Calculated properties

Calculations on GaGeHSr (P3m1) (ε_biax = +1% in the (10-10) plane) with DFT-PBEsol yield an E_strain of 1.209 meV/atom and a mean biaxial stress (tension positive) of 0.993 GPa. Calculations on P-Cu2S4W (ε_biax = +1.5% in the (001) plane) with PBE+D3(BJ) yield an E_strain of 3.642 meV/atom and a mean biaxial stress (tension positive) of 1.811 GPa. With DFT-PBEsol, we obtain for PbS5Sn4 (I4/mmm) (+2% uniaxial deformation along [110], cell otherwise fixed) an E_strain of 4.116 meV/atom and a stress along the uniaxial loading direction (positive for tension) of 2.701 GPa. Calculations on Mo4S3Se3Te2 (P3m1) (ε_biax = +1.6% in the (0001) plane) with PBE+D3(BJ) yield an E_strain of 6.490 meV/atom and a mean biaxial stress (tension positive) of 3.402 GPa. Calculations on cubic O3SnSr (+2% uniaxial deformation along [001], cell otherwise fixed) with rev-vdW-DF2 yield an E_strain of 4.340 meV/atom and a stress along the uniaxial loading direction (positive for tension) of 4.804 GPa. With DFT-r2SCAN, we obtain for rock-salt ScN (Fm-3m) (+3% uniaxial strain along [001]) an E_strain of 10.44 meV/atom and a stress along the uniaxial loading direction (positive for tension) of 9.287 GPa. Calculations on PtRu9 (P-6m2) (ε_biax = -1.5% in the (10-10) plane) with PET-MAD-S 1.6 (machine-learned potential) yield an E_strain of 10.83 meV/atom and a mean biaxial stress (tension positive) of -8.710 GPa. With PET-OMat-S (machine-learned potential), we obtain for Hf3N6Nb2Ti (P-3m1) (ε_biax = -0.75% in the (0001) plane) an E_strain of 1.502 meV/atom and a mean biaxial stress (tension positive) of -2.899 GPa. Calculations on AsIn4P2Sb (P-4m2) (ε_biax = +1.5% in the (001) plane) with DFT-PBEsol yield an E_strain of 2.856 meV/atom and a mean biaxial stress (tension positive) of 1.074 GPa. Calculations on HfO8TiZr2 (Pm) (ε_biax = -1.2% in the (001) plane) with PET-MAD-S 1.6 (machine-learned potential) yield an E_strain of 2.594 meV/atom and a mean biaxial stress (tension positive) of -3.070 GPa. Calculations on ordered Mg0.6Cd0.4O (I4/mmm) (ε_biax = +2.4% in the (100) plane) with DFT-PBEsol yield an E_strain of 10.54 meV/atom and a mean biaxial stress (tension positive) of 6.354 GPa. With MACE-MPA-0 (machine-learned potential), we obtain for ordered CoGe0.25Si0.75 (R3) (-2% uniaxial deformation along [1-100]) an E_strain of 4.556 meV/atom and a stress along the uniaxial loading direction (positive for tension) of -6.628 GPa. Calculations on Ge2Si (P3m1) (+2% uniaxial deformation along [11-20]) with DFT-r2SCAN yield an E_strain of 4.001 meV/atom and a stress along the uniaxial loading direction (positive for tension) of 3.031 GPa. With DFT-PBEsol, we obtain for ordered Sc0.8In0.2N (Immm) (+3% biaxial (001) strain at constant perpendicular cell length) an E_strain of 30.00 meV/atom and a mean biaxial stress (tension positive) of 13.37 GPa. With DFT-r2SCAN, we obtain for pyrite-type RuS2 (Pa-3) (ε_biax = +1.5% in the (001) plane) an E_strain of 9.004 meV/atom and a mean biaxial stress (tension positive) of 6.511 GPa. Calculations on ordered MgBr1.5I0.5 (P3m1) (+3% uniaxial deformation along [11-20]) with PBE+D3(BJ) yield an E_strain of 3.665 meV/atom and a stress along the uniaxial loading direction (positive for tension) of 1.395 GPa.